{"formula": "FeSi-type RuSi", "sg": "P2₁3, cubic", "xc": "r2SCAN", "incompressibility [GPa]": 222}
{"formula": "TiPt₂", "sg": "Immm, orthorhombic", "xc": "r2SCAN", "incompressibility [GPa]": 234}
{"formula": "CaMgTe2", "sg": "R-3m", "xc": "r2SCAN", "incompressibility [GPa]": 45}
{"formula": "ZrFeCo", "sg": "Imma, orthorhombic", "xc": "r2SCAN", "incompressibility [GPa]": 146}
{"formula": "La2HfO5", "sg": "Pnma", "xc": "r2SCAN", "incompressibility [GPa]": 123}
{"formula": "KDyTe₂", "sg": "R-3m, rhombohedral", "xc": "r2SCAN+rVV10", "incompressibility [GPa]": 33}
{"formula": "RhIr₃Ge₄", "sg": "Pm, monoclinic", "xc": "r2SCAN", "incompressibility [GPa]": 179}
{"formula": "ScGeTe₃", "sg": "P-31m, trigonal", "xc": "r2SCAN", "incompressibility [GPa]": 18}
{"formula": "Mn3Si2O(PO4)6", "sg": "P-31c", "xc": "r2SCAN+U", "incompressibility [GPa]": 73}
{"formula": "ordered Hf₀.₇₅Zr₀.₂₅O₂", "sg": "I-42m, tetragonal", "xc": "r2SCAN", "incompressibility [GPa]": 197}
{"formula": "Mg₂ZrN₂", "sg": "P-3m1, trigonal", "xc": "r2SCAN+rVV10", "incompressibility [GPa]": 121}
{"formula": "KNbO₂", "sg": "P-6m2, hexagonal", "xc": "r2SCAN+rVV10", "incompressibility [GPa]": 158}